Simulation summary

Within DFT (PBEsol), Co3RuW2 (space group R-3m, No. 166) (with the lattice vectors of Nb2RuCo3) is found to have a net magnetic moment μ of 0.43 Bohr magnetons per atom.

B2 FeCo (space group Pm-3m, No. 221) was studied in DFT (PBEsol), where its net magnetic moment μ equals 2.23 Bohr magnetons per atom. In experiments on it, the saturation moment per atom is 2.5 μB (ordered CsCl type, 298 K, atomically ordered, approximate value).

C18H19Br2FeN6O3S2 (space group Cc, No. 9) was studied in r²SCAN+rVV10 (remark: doubtful: the run may have ended in a false, metastable or unconverged electronic or spin state), where its net magnetic moment μ equals 0.10 Bohr magnetons per atom.

CoRu3MoTi3 (space group P4mm, No. 99) was studied in DFT (r2SCAN), where its net magnetic moment μ equals 0.28 Bohr magnetons per atom.

Within SCAN0, NiCsO2 (space group Cmcm, No. 63) (FM state) is found to have a net magnetic moment μ of 0.25 Bohr magnetons per atom.

CoNi5Cu4 (space group P4/mmm) (-0.8% uniaxial strain along [100]) was studied in DFT (PBEsol), where its net magnetic moment μ equals 0.29 Bohr magnetons per atom.

Cu2MnGa (space group Fm-3m) (spins up-up-down-down) was studied in DFT (r2SCAN), where its net magnetic moment μ equals 0.00 Bohr magnetons per atom.

MoCu2Cl6 (space group R-3, No. 148) ((0001) plane strained biaxially by +0.75%) was studied in HSE06+D3(BJ), where its net magnetic moment μ equals 0.22 Bohr magnetons per atom.